First-principles data

With r²SCAN+D3(BJ), we obtain for Hg$_{In}$ in InGa$_3$Se$_3$S [#156] (1 in 4) (remark: doubtful: it includes the strain energy of another functional's geometry) a substitution energy of 1.6 eV.

Calculations on Ga$_{Mg}$ (4-fold site) in Mg$_2$AlN$_2$I [#119] (1 in 10) with r2SCAN yield a substitution energy of 2.7 eV.

With PBE, we obtain for P$_{As}$ in xenotime-type lutetium orthoarsenate (1 in 8) (remark: doubtful: it includes the strain energy of another functional's geometry) a substitution energy of -4.3 eV.

With PBE+D3(BJ), we obtain for Cl$_{S}$ in TaMoS$_2$Se$_2$ [#187] (1 in 8) a substitution energy of -0.5 eV.

With PBE, we obtain for As$_{Ge}$ in Zr$_2$Ge$_2$PCl [#99] (1 in 8) a substitution energy of 0.0 eV.

With PBE, we obtain for Sb$_{Se}$ (site 2 of 4) in Te$_5$Se$_4$ [#1] (1 in 16) (remark: doubtful: it includes the strain energy of another functional's geometry) a substitution energy of 0.2 eV.

Calculations on S$_{B}$ (next to 2 B, 3 Fe and 4 Ni) in FeNiB$_2$ [#31] (1 in 16) with PBEsol (remark: doubtful: it includes the strain energy of another functional's geometry) yield a substitution energy of 2.6 eV.

Calculations on Al substituting for Hg (site 1 of 4) in CdHg3Te4 [Pmm2] (1 in 12) with PET-MAD-S 1.6+D3(BJ) (machine-learned potential) yield a substitution energy of -0.8 eV.

With vdW-DF-cx, we obtain for Bi$_{In}$ in bcc indium metal (1 in 32) (remark: doubtful: it includes the strain energy of another functional's geometry) a substitution energy of 0.0 eV.

Calculations on B-site Zn in rhombohedral B₂GeO₆Pb [R-3, no. 148] (substitution level 1/8) with RPBE (remark: doubtful: it includes the strain energy of another functional's geometry) yield a substitution energy of 5.2 eV.

With PBEsol, we obtain for Fe$_{Co}$ in NiCoO$_2$ [#166] (1 in 7) a substitution energy of -0.1 eV.

Calculations on Ge$_{Ga}$ in Al$_3$GaSb$_2$As$_2$ [#42] (1 in 4) with PBE yield a substitution energy of 1.0 eV.